Calculated properties

B1 BaO / PBEsol / hole effective mass m_h* harmonically averaged over directions 0.962 mₑ / G_Hill 37.63 GPa / Young's modulus (Voigt–Reuss–Hill average) 97.26 GPa / single-crystal elastic constant C11 136.0 GPa / single-crystal elastic constant C12 49.03 GPa; vs experiment: shear modulus = 36 GPa (cubic, single crystal, 298 K, Hill average from single-crystal moduli), C11 = 125.7 GPa (single crystal, 293 K, ultrasonic), C12 = 48.1 GPa (single crystal, 293 K, ultrasonic)
BAlN2 [P3m1] / LDA / hole effective mass m_h* harmonically averaged over directions 0.848 mₑ
rhombohedral KNbO3 [R3m], at 4 GPa / PBEsol (remark: doubtful) / hole effective mass m_h* harmonically averaged over directions 1.435 mₑ
omeiite (OsAs2) [Pnnm] / PBEsol / hole effective mass m_h* harmonically averaged over directions 1.146 mₑ / G_Hill 127.8 GPa / Young's modulus (Voigt–Reuss–Hill average) 311.9 GPa / Poisson's ratio from the Hill-averaged bulk and shear moduli 0.221 / longitudinal sound speed in the polycrystalline material 5.652 km/s
GaBP2 [P3m1], +3.6% biaxial strain in the (0001) plane, other dimensions held / SCAN / hole effective mass m_h* harmonically averaged over directions 0.302 mₑ / ΔE vs. the undeformed cell 32.34 meV per atom / ⟨σ_∥⟩ (tension positive) 8.439 GPa
ordered Cd0.5Zn0.5Te [P3m1], on the lattice of HgZnTe2 / PBEsol / hole effective mass m_h* harmonically averaged over directions 0.179 mₑ
Ca2ZnAs2 [I4/mmm] / PBE / hole effective mass m_h* harmonically averaged over directions 0.354 mₑ
layered LiCoO2, -2% biaxial strain in the (10-10) plane / WC (remark: doubtful) / hole effective mass m_h* harmonically averaged over directions 3.728 mₑ
cubic BAs [F-43m] / revPBE / hole effective mass m_h* harmonically averaged over directions 0.236 mₑ
rutile SnO2 [P42/mnm], +3% biaxial strain in the (001) plane / AM05 / hole effective mass m_h* harmonically averaged over directions 1.478 mₑ / ΔE vs. the undeformed cell 17.94 meV per atom / ⟨σ_∥⟩ (tension positive) 7.518 GPa
rock-salt BaS [Fm-3m], +2% biaxial strain in the (001) plane, other dimensions held / PBE+D3(BJ) / hole effective mass m_h* harmonically averaged over directions 0.572 mₑ / ΔE vs. the undeformed cell 8.275 meV per atom / ⟨σ_∥⟩ (tension positive) 2.068 GPa
GaAl2P3 [I-4m2], +1.6% uniaxial strain along [001] / r2SCAN+D3(BJ) / hole effective mass m_h* harmonically averaged over directions 0.327 mₑ / ΔE vs. the undeformed cell 1.545 meV per atom / uniaxial tensile stress (negative in compression) 1.572 GPa
tetragonal BaO2 [I4/mmm], at 5 GPa / r2SCAN / hole effective mass m_h* harmonically averaged over directions 2.947 mₑ
fluorite CdF2, +2.4% biaxial strain in the (001) plane, other dimensions held / MS2 (remark: doubtful) / hole effective mass m_h* harmonically averaged over directions 2.727 mₑ
ordered ZnTe0.25Se0.75 [P-43m] / LDA / hole effective mass m_h* harmonically averaged over directions 0.190 mₑ / G_Hill 29.26 GPa / Young's modulus (Voigt–Reuss–Hill average) 76.69 GPa / largest normal-mode wavenumber at the simulation cell's Brillouin-zone center 214.7 cm^-1 / ZnSe–ZnTe mixing energy (F-43m endmembers as reference) 19.34 meV per atom / Poisson's ratio from the Hill-averaged bulk and shear moduli 0.311
InI [Cmcm] / MS2 / hole effective mass m_h* harmonically averaged over directions 0.180 mₑ